{"compound": "Ni7Pt", "space_group": "C2/m", "method": "WC", "N(E) within ~0.2 eV of EF [states/eV per atom]": 1.562, "spin polarization near EF [%]": -74.61, "max. atomic spin moment ms [Bohr magnetons]": 0.726}
{"compound": "NiPtGeSi", "space_group": "Pmn21", "method": "PW91", "N(E) within ~0.2 eV of EF [states/eV per atom]": 0.303}
{"compound": "Fe2P-type Pd2Ge", "method": "r2SCAN+rVV10", "N(E) within ~0.2 eV of EF [states/eV per atom]": 0.206}
{"compound": "TiSi (titanium monosilicide)", "space_group": "Cmmm", "method": "PBE", "N(E) within ~0.2 eV of EF [states/eV per atom]": 0.523, "average vF [10⁵ m/s]": 4.523, "Hill-averaged shear modulus GH [GPa]": 47.07, "Hill Young's modulus EH [GPa]": 126.0, "Poisson's ratio (Voigt–Reuss–Hill average)": 0.339, "polycrystalline P-wave velocity [km s⁻¹]": 6.711, "experiment": "TiSi (Pnma): Young's modulus 214.84 GPa"}
{"compound": "NiPt3Si4", "space_group": "R3", "method": "PBEsol", "N(E) within ~0.2 eV of EF [states/eV per atom]": 0.336}
{"compound": "BiPb2NbO6", "space_group": "P4/mmm", "method": "r2SCAN", "N(E) within ~0.2 eV of EF [states/eV per atom]": 0.186}
{"compound": "AgInTe2 (silver indium ditelluride)", "space_group": "R3m", "system": "biaxially strained by +1.6% in the (11-20) plane, cell otherwise fixed", "method": "PBE", "N(E) within ~0.2 eV of EF [states/eV per atom]": 0.211, "average vF [10⁵ m/s]": 3.112, "strain energy [meV per atom]": 3.737, "mean biaxial stress (tension positive) [GPa]": 1.103}
{"compound": "Ta2InC", "space_group": "P63/mmc", "method": "PBEsol", "N(E) within ~0.2 eV of EF [states/eV per atom]": 0.424}
{"compound": "NdGeSi", "space_group": "Imma", "system": "-3% equibiaxial strain in (001)", "method": "r2SCAN", "remark": "doubtful", "N(E) within ~0.2 eV of EF [states/eV per atom]": 0.737, "spin polarization near EF [%]": 46.77}
{"compound": "AgLiB2", "space_group": "P-6m2", "system": "6 GPa", "method": "PBE+D3(BJ)", "N(E) within ~0.2 eV of EF [states/eV per atom]": 0.145}
{"compound": "BiIn2F", "space_group": "P4/nmm", "method": "LDA", "N(E) within ~0.2 eV of EF [states/eV per atom]": 0.255}
{"compound": "Al2VTi3C2", "space_group": "P3m1", "system": "+2% equibiaxial strain in (0001)", "method": "PBEsol", "N(E) within ~0.2 eV of EF [states/eV per atom]": 0.459, "strain energy [meV per atom]": 9.768, "mean biaxial stress (tension positive) [GPa]": 5.848}
{"compound": "LiZnSb (lithium zinc antimonide)", "space_group": "P4/nmm", "system": "+1% equibiaxial strain in (100)", "method": "PBE", "remark": "doubtful", "N(E) within ~0.2 eV of EF [states/eV per atom]": 0.076, "mean biaxial stress (tension positive) [GPa]": 0.820}
{"compound": "LiPtCd2", "space_group": "Fm-3m", "method": "PBE", "N(E) within ~0.2 eV of EF [states/eV per atom]": 0.316, "average vF [10⁵ m/s]": 10.55}
{"compound": "BiSnMn", "space_group": "Fmmm", "method": "r2SCAN", "N(E) within ~0.2 eV of EF [states/eV per atom]": 0.573, "spin polarization near EF [%]": -31.47, "max. atomic spin moment ms [Bohr magnetons]": 3.696}
{"compound": "Ni2SrAs2", "space_group": "I4/mmm", "system": "biaxially strained by +3% in the (001) plane, cell otherwise fixed", "method": "PBEsol", "N(E) within ~0.2 eV of EF [states/eV per atom]": 0.637}
{"compound": "LaSm", "space_group": "R-3m", "method": "PBEsol", "N(E) within ~0.2 eV of EF [states/eV per atom]": 4.552, "average vF [10⁵ m/s]": 1.085, "spin polarization near EF [%]": 70.68, "max. atomic spin moment ms [Bohr magnetons]": 5.605, "energy relative to the P4/mmm phase [meV per atom]": -16.42}
{"compound": "ordered Hg0.5Zn0.5Se", "space_group": "C2/m", "method": "rev-vdW-DF2", "N(E) within ~0.2 eV of EF [states/eV per atom]": 0.463, "energy relative to the P-3m1 phase [meV per atom]": 29.51}
{"compound": "Pt2CuO3", "space_group": "I4/mmm", "method": "PBEsol", "N(E) within ~0.2 eV of EF [states/eV per atom]": 0.582}
{"compound": "delta-TiCu", "space_group": "P4/mmm", "system": "+3.6% uniaxial strain along [100]", "method": "PBEsol", "remark": "doubtful: the average over energy may be far from the value at the Fermi level itself, and can even change the other way", "N(E) within ~0.2 eV of EF [states/eV per atom]": 1.123}
{"compound": "1T-platinum(IV) selenide", "method": "PBE", "N(E) within ~0.2 eV of EF [states/eV per atom]": 0.251}
{"compound": "PdNi3Ge2Si2", "space_group": "Pm", "system": "+0.8% biaxial strain in the (100) plane", "method": "r2SCAN", "N(E) within ~0.2 eV of EF [states/eV per atom]": 0.267}
{"compound": "SrCaW2O6", "space_group": "P4/mmm", "method": "AM05", "N(E) within ~0.2 eV of EF [states/eV per atom]": 0.307}
{"compound": "Al2B2Sb3P", "space_group": "P-6m2", "method": "LDA", "N(E) within ~0.2 eV of EF [states/eV per atom]": 0.402}